Calculated properties

With SevenNet-l3i5 (machine-learned potential), we obtain for tetragonal Rb3O4F (I4/mmm, No. 139) an incompressibility of 19 GPa.
Calculations on rhombohedral Sr3CaMgIn3 (R3m, No. 160) with DFT (PBEsol) yield an incompressibility of 30 GPa.